{"compound": "InTeBr", "space_group": "#156", "method": "r2SCAN+rVV10 with independent particles and HSE06's gap, where absorption reaches 1 per μm", "absorption onset (α = 1 μm⁻¹) [eV]": 2.34}
{"compound": "CaHg(O2)2", "space_group": "P21/c", "method": "r2SCAN with independent particles and G0W0's gap, where absorption reaches 1 per μm", "remark": "by direct transitions alone, 0.15 eV above the indirect gap", "absorption onset (α = 1 μm⁻¹) [eV]": 2.69}
{"compound": "Tl12GeO4(TeO3)4", "space_group": "#217", "method": "r2SCAN with independent particles and HSE06's gap, where absorption reaches 1 per μm", "absorption onset (α = 1 μm⁻¹) [eV]": 2.71}
{"compound": "NbMoO4", "space_group": "P-421m", "system": "gap: HSE06, wavelength: 633, thickness: 200", "method": "r2SCAN+U with independent particles and HSE06's gap, where absorption reaches 1 per μm", "remark": "by direct transitions alone, 0.04 eV above the indirect gap", "absorption onset (α = 1 μm⁻¹) [eV]": 1.70}
{"compound": "CsHgScSe3", "space_group": "#63", "system": "gap: HSE06, wavelength: 589, thickness: 500", "method": "r2SCAN with independent particles and HSE06's gap, where absorption reaches 1 per μm", "absorption onset (α = 1 μm⁻¹) [eV]": 2.42}
{"compound": "ordered W0.52Mo0.48Se0.96S1.04", "space_group": "#174", "system": "gap: HSE06, wavelength: 589, thickness: 500", "method": "r2SCAN with independent particles and HSE06's gap, where absorption reaches 1 per μm", "remark": "0.60 eV above the gap", "absorption onset (α = 1 μm⁻¹) [eV]": 2.12}
{"compound": "CuO", "space_group": "#2", "system": "gap: own, wavelength: 589, thickness: 30", "method": "r2SCAN+U with independent particles and r2SCAN+U's gap, where absorption reaches 1 per μm", "remark": "by direct transitions alone, 0.24 eV above the indirect gap", "absorption onset (α = 1 μm⁻¹) [eV]": 1.79}
{"compound": "SrSc2S4", "space_group": "#62", "method": "r2SCAN+rVV10 with independent particles and HSE06's gap, where absorption reaches 1 per μm", "remark": "0.61 eV above the gap", "absorption onset (α = 1 μm⁻¹) [eV]": 2.90}
{"compound": "Zr2O3S", "space_group": "#129", "method": "r2SCAN with independent particles and HSE06's gap, where absorption reaches 1 per μm", "absorption onset (α = 1 μm⁻¹) [eV]": 2.83}
{"compound": "orthorhombic CdTiO3", "space_group": "#62", "system": "gap: HSE06, wavelength: 589, thickness: 500", "method": "r2SCAN with independent particles and HSE06's gap, where absorption reaches 1 per μm", "absorption onset (α = 1 μm⁻¹) [eV]": 3.94}
{"compound": "CsScP2S6", "space_group": "#149", "method": "an independent-particle absorption spectrum (r2SCAN+rVV10, shifted to HSE06's gap)", "remark": "by direct transitions alone, 0.07 eV above the indirect gap", "absorption onset (α = 1 μm⁻¹) [eV]": 3.67}
{"compound": "CsScP2Se6", "space_group": "#149", "method": "an independent-particle absorption spectrum (r2SCAN+rVV10, shifted to HSE06's gap)", "remark": "by direct transitions alone, 0.11 eV above the indirect gap", "absorption onset (α = 1 μm⁻¹) [eV]": 3.23}